TiTaMoAl (P4mm), (110) surface, 6.9 Å film | r2SCAN+SOC (remark: doubtful: it includes the strain energy of another functional's geometry) | surface energy: 2.39 J/m²
tetragonal Ag4Zn3 (100) (#139), 4.6 Å thick film | HISS (remark: doubtful: it includes the strain energy of another functional's geometry) | surface energy: 1.04 J/m²
SrPdAuSi2 (I-4m2), (100) surface, 6.5 Å film | DFT-r2SCAN | surface energy: 1.02 J/m²
tetragonal Zr2AuGe2 (100) (#127), 3.4 Å thick film | r2SCAN+SOC (remark: doubtful: it includes the strain energy of another functional's geometry) | surface energy: 1.43 J/m²
MgZn2Te3 (Cmc21), (010) surface, 11.4 Å film | BLYP (remark: doubtful: it includes the strain energy of another functional's geometry) | surface energy: 0.25 J/m²
orthorhombic HfZrBi (100) (#62), 11.2 Å thick film | HISS+SOC (remark: doubtful: it includes the strain energy of another functional's geometry) | surface energy: 1.82 J/m²
tetragonal AuCu8 (110) (#139), 10.9 Å thick film | EAM (force field) | surface energy: 1.45 J/m²
orthorhombic Nb6Mo5Ge (001) (#71), 13.5 Å thick film | DFT-PBEsol | surface energy: 2.98 J/m²